{"formula": "MgZnSSe", "sg": "P3m1", "xc": "PET-OMAD-S (machine-learned potential)", "V/N [Å³/atom]": 22}
{"formula": "MoSSe", "case": "free-standing 2D crystal, isotropic in-plane strain of +1%", "xc": "PET-OMAD-S (machine-learned potential)", "lowest optical phonon frequency at Γ (imaginary shown as negative) [cm^-1]": 201.1}
{"formula": "Pb5Zr3Ti2O15", "sg": "R3m", "xc": "DFT (PBEsol)", "calculated E_g [eV]": 2.6}
{"formula": "Ag3In3Bi2", "sg": "Pm", "case": "at 3 GPa", "xc": "DFT (PBEsol)", "V/N [Å³/atom]": 23}
{"formula": "YSc5N6", "sg": "P2/m", "xc": "DFT (PBE)", "remark": "doubtful: it includes the strain energy of another functional's geometry", "formation energy [eV atom⁻¹]": -1.8}
{"formula": "Ga2NAs", "sg": "P-4m2", "case": "under +1.12% shear between [100] and [001]", "xc": "DFT (PBEsol)", "average nearest-neighbor distance [Å]": 2.131, "shortest As–neighbor distance in the first coordination shell [Å]": 2.363, "maximum first-shell As–neighbour separation r_max [Å]": 2.373}
{"formula": "TaNbCN", "sg": "P3m1", "case": "under biaxial strain of +1.2% in the (11-20) plane", "xc": "DFT (PBEsol)", "lattice constant a [Å]": 3.261, "length of lattice vector c [Å]": 5.921, "density [g/cm^3]": 9.262, "average nearest-neighbor distance [Å]": 2.032, "shortest Nb–neighbor distance in the first coordination shell [Å]": 2.045, "maximum first-shell Nb–neighbour separation r_max [Å]": 2.108}
{"formula": "Zn3GeO4", "sg": "Cm", "xc": "r2SCAN+rVV10", "conduction-band effective mass [mₑ]": 0.19}
{"formula": "HfPtS2Se2", "sg": "Pm", "xc": "LDA (VWN)", "conduction-band effective mass [mₑ]": 0.50}
{"formula": "HfSiCSn", "sg": "P3m1", "xc": "DFT (PBEsol)", "formation energy [eV atom⁻¹]": 0.5}
{"formula": "Mo3SSe5", "case": "free-standing 2D crystal", "xc": "DFT (PBE)", "average nearest-neighbor distance [Å]": 2.450, "height difference Δz between the highest and lowest atoms [Å]": 3.489, "lattice constant a [Å]": 5.764, "mean bond length between the Mo site and its 6 nearest neighbours [Å]": 2.546}
{"formula": "full-Heusler Co2MnSi", "case": "under +6.75% shear between [110] and [001]", "xc": "PET-OMat-S (machine-learned potential)", "strain-induced change in total energy [meV per atom]": 23.11, "shear stress [GPa]": 9.847}
{"formula": "ZrSiC2", "sg": "P3m1", "case": "P3m1 ordering, 38% unlike pairs", "xc": "PET-OMat-S+D3(BJ) (machine-learned potential)", "bulk elastic modulus [GPa]": 160}
{"formula": "K3Cu3As2", "sg": "R-3m", "xc": "GLLB-SC", "orientationally averaged effective hole mass (harmonic average) [mₑ]": 0.982}
{"formula": "AgCuCl2", "sg": "P3m1", "case": "under biaxial strain of +2.4% in the (0001) plane", "xc": "MACE-MPA-0+D3(BJ) (machine-learned potential)", "V/N [Å³/atom]": 22}
{"formula": "Ta2CN", "sg": "P3m1", "case": "under biaxial strain of -1% in the (0001) plane", "xc": "DFT (r2SCAN)", "calculated E_g [eV]": 0.0}